First-principles data

Q: What does r2SCAN ΔSCF on r2SCAN+rVV10 geometries give for a C atom (bonded to H and 2 C) of intact adsorbed acetylacetone (enol) on dried a-SiO2 slab with a free OH coverage of 1.4 nm⁻² and strained Si exposed at the surface (coverage 0.69 per nm²) (remark: its lab check passed, but had no case like this; one small patch, and a learned potential made the glass; the surface is metastable, as it has a lower form; at best metastable, as a reacted form is lower)?
A: The C 1s core ionization energy (relative to the vacuum level of the surface with no adsorbate, calibrated using one experimental peak) is 291.10 eV.